{"formula": "gaseous MoCl5(py)⁻", "case": "triplet, anion of: pentachloro(pyridine)molybdenum", "xc": "ωB97X-D3(BJ)", "zero-point vibrational energy [eV]": 2.671}
{"formula": "gaseous SbH(iPr)2⁻", "case": "doublet, anion of: hydridodiisopropylantimony", "xc": "ωB97X-D3(BJ)", "remark": "the ion is at best metastable", "zero-point vibrational energy [eV]": 5.183}